DFT results

bare Mo(110), surface Mo atom (bonded to 10 Mo, and to 2 Si of the adsorbate; 0.1 Å above the adsorbate-free surface's top heavy atom) beside intact adsorbed Si2H6, coverage 0.89 per nm² by PBEsol ΔSCF on r2SCAN+rVV10 geometries (remark: its lab check passed, but had no case like this; partly dissociated, with a bond stretched by over 18%; at best metastable, as a reacted form is lower) => core-level Mo 3d5/2 binding energy (from the Fermi level, calibrated to one measured line) 227.65 eV, core-level Mo 3d5/2 binding-energy shift (relative to the substrate's own line) -0.25 eV